First-principles data

ordered Rb₀.₅K₀.₅HInBP₂O₉ (P1, no. 1) | PBEsol+D3(BJ) | mean electron mass: 0.63 electron masses
ScZn3 (P63/mmc), (0001) surface, 4.3 Å film | PBEsol | mean distance to the nearest neighbour: 2.656 Å | distance between the film's outermost nuclei: 2.502 Å | shortest distance between two atoms: 2.620 Å
GeSiN2O (Cm), (010) surface, 7.5 Å film | HSE03 | electron affinity: 4.69 eV
Si₇C (P-43m, no. 215) | MS2 | energy of mixing from C and Si in the Fd-3m structure: 194.6 meV/atom
ordered W₀.₅Mo₀.₅GeSi (Cmmm, no. 65), substitutional Sb on the Ge site (SbGe), 1 out of 12 | r2SCAN | lattice constant a: 4.649 Å | lattice constant b: 8.042 Å | lattice constant c: 4.635 Å | mean distance from the doped site to its 10 nearest neighbours: 2.736 Å | change in volume per atom: 1.516 %
LiAgTa2O6 (R3) | PBEsol | lattice constant a: 5.343 Å | lattice constant c: 13.85 Å
Sr₂ZrSnO₆ (100) surface (P4/mbm, no. 127), slab thickness = 8.7 Å | HSE03 | electron affinity: 3.34 eV
Si₃As₄ (P-43m, no. 215), neutral Si monovacancy (VSi), calculated in a cell of 28 atoms | LDA | calculated widest gap near the Fermi level: 0.333 eV | calculated gap between filled and empty levels: 0.333 eV
ordered W₀.₇₅Mo₀.₂₅S₁.₇₅Se₀.₂₅ (P3m1, no. 156), neutral Se monovacancy (VSe), calculated in a cell of 48 atoms | PBE0@PBE | calculated widest gap near the Fermi level: 1.403 eV | calculated gap between filled and empty levels: 1.403 eV
ordered Ge₁.₅SnSi₀.₅N₄ (Pm, no. 6) | PBE | mean electron mass: 0.21 electron masses
Y₂Ru₃Ni (R-3m, no. 166), neutral H interstitial defect (Hᵢ), calculated in a cell of 24 atoms | PBE | density of states within about 0.4 eV of the Fermi level: 0.845 states/eV per atom
1T-HfS2 (P-3m1), sheet, 1 layer | LDA (remark: doubtful: it includes the strain energy of another functional's geometry) | energy of formation: -1.65 eV per atom